Computed values

* sigma-5 (310)[001] symmetric tilt grain boundary in fcc Rh with Ru impurity, substituting on the most compressed Rh site, one solute atom per 0.91 nm²: DFT (r2SCAN) (remark: this method missed its lab check) segregation energy relative to a substitutional site in bulk Rh (negative = favorable segregation) -0.09 eV
* S-doped Rh(111)/bcc Ta(110) coincidence interface, substituting on the most open Rh site, one solute atom per 0.75 nm², matched at 6:5 surface cells, rotated by 19.5°, Ta strained by -0.4% and -2.4%: DFT (r2SCAN) (remark: not checked against measurements; an idealized interface, with no sites tried inside the Ta) segregation energy relative to a substitutional site in bulk Rh (negative = favorable segregation) -0.62 eV
* F at the Rh(111)/α-quartz SiO$_2$(0001) coincidence interface with O-terminated SiO$_2$, substituting on the most compressed Rh site, one solute atom per 0.81 nm², matched at 13:4 surface cells, rotated by 13.9°, SiO2 strained by -1.5% and -1.5%: DFT (r2SCAN) (remark: not checked against measurements; an idealized interface, with no sites tried inside the SiO2; a lower, rearranged form isn't counted; the solute relaxes over 1 Å off that site) segregation energy relative to a substitutional site in bulk Rh (negative = favorable segregation) -2.06 eV
* Mo segregant at the Ti-terminated Rh(111)/TiN(111) coincidence interface, one solute atom per 1.00 nm², matched at 16:13 surface cells, rotated by 13.9°, TiN strained by -0.4% and -0.4%: RPBE (remark: not checked against measurements; an idealized interface, with no sites tried inside the TiN) solute segregation energy to the lowest-energy site from a substitutional site in bulk Rh (negative if bound) 0.19 eV
* Ti at the Rh/TaN coincidence phase boundary, (111) plane of Rh against the Ta-terminated (0001) plane of WC-type TaN, substituting on the most open Rh site, one solute atom per 1.00 nm², matched at 16:13 surface cells, rotated by 13.9°, TaN strained by 1.5% and 1.5%: DFT (r2SCAN) (remark: not checked against measurements; an idealized interface, with no sites tried inside the TaN) segregation energy relative to a substitutional site in bulk Rh (negative = favorable segregation) 1.20 eV
* S at the coincidence interface of Rh(111) with Ti(0001), substituting for Rh 1.1 Å from the interface plane, one solute atom per 1.00 nm², matched at 16:13 surface cells, rotated by 13.9°, Ti strained by 1.6% and 1.6%: DFT (r2SCAN) (remark: not checked against measurements; an idealized interface, with no sites tried inside the Ti; a lower, rearranged form isn't counted) segregation energy relative to a substitutional site in bulk Rh (negative = favorable segregation) -1.20 eV
* Cu at the Rh/β-Si$_3$N$_4$ coincidence phase boundary, (111) plane of Rh against (0001) plane of β-Si$_3$N$_4$, one solute atom per 1.56 nm², matched at 25:3 surface cells, rotated by 30°, Si3N4 strained by 2% and 2%: RPBE (remark: not checked against measurements; an idealized interface, with no sites tried inside the Si3N4) solute segregation energy to the lowest-energy site from a substitutional site in bulk Rh (negative if bound) -0.50 eV
* Al at the metal/ceramic-type coincidence boundary joining Rh(111) to the Si-terminated (111) face of 3C-SiC, substituting on the most open Rh site, one solute atom per 0.75 nm², matched at 4:3 surface cells, rotated by 30°, SiC strained by 0.7% and 0.7%: DFT (r2SCAN) (remark: not checked against measurements; an idealized interface, with no sites tried inside the SiC) segregation energy relative to a substitutional site in bulk Rh (negative = favorable segregation) 0.51 eV
* F segregated to the coincidence interface between Rh(111) and N-terminated wurtzite AlN(000-1), one solute atom per 0.75 nm², matched at 4:3 surface cells, rotated by 30°, AlN strained by -0.1% and -0.1%: RPBE (remark: not checked against measurements; an idealized interface, with no sites tried inside the AlN) solute segregation energy to the lowest-energy site from a substitutional site in bulk Rh (negative if bound) -1.64 eV